| Crystal | Space group | Case | Functional | Remark | Result |
|---|---|---|---|---|---|
| HfSn2S3Se3 | R3 | - | HSEsol | - | theoretical smallest direct gap 1.550 eV |
| RhAsS | Pca21 | (010) surface, 17.3 Å film | HISS | - | theoretical smallest direct gap 1.112 eV |
| CoPSe | No. 29 | (100) face, 11.0 Å film | HSE06 | - | theoretical smallest direct gap 1.089 eV |
| NbOBr2 | C2 | sheet, 2 layers | HISS | - | theoretical smallest direct gap 2.549 eV |
| SrSnS2 | No. 31 | - | MS-B86bl | - | theoretical smallest direct gap 0.676 eV |
| wurtzite CuH | - | - | rSCAN | - | theoretical smallest direct gap 1.659 eV |
| TlInTiF6 | No. 8 | (010) face, 9.1 Å film | PBEsol | - | theoretical smallest direct gap 2.743 eV |
| Rb2Hg2SnI4 | No. 139 | (101) face, 12.5 Å film | PBEsol | - | theoretical smallest direct gap 0.860 eV |
| PtTeCl2 | P-1 | sheet, 1 layer | rVV10 | - | theoretical smallest direct gap 1.494 eV |
| AgSbSe | No. 62 | - | HSE06 | - | theoretical smallest direct gap 0.621 eV; hole mass (harmonic mean over directions) 0.172 m_e |
| WMo2S5Te | No. 8 | - | HSE12s | - | theoretical smallest direct gap 1.902 eV; hole mass (harmonic mean over directions) 0.787 m_e |
| Bi3InS6 | No. 11 | (010) face, 4.0 Å film | HSEsol | - | theoretical smallest direct gap 2.132 eV |
| Pd2SeS3 | Pc | sheet, 1 layer | HISS | - | theoretical smallest direct gap 2.628 eV |
| ordered Ba0.25Sr0.75S | No. 123 | (110) face, 9.1 Å film | r2SCAN+D3(BJ) | - | theoretical smallest direct gap 2.780 eV |
| InGa4PAs4 | R3m | (11-20) surface, 4.0 Å film | r2SCAN+D3(BJ)-ATM | - | theoretical smallest direct gap 2.115 eV |
| BaGaSnH | P3m1 | (11-20) surface, 6.8 Å film | HISS+SOC | doubtful: the cells may differ in a second way, such as a distortion that only some of them made, so their differences needn't come from the stated change | theoretical smallest direct gap 0.793 eV |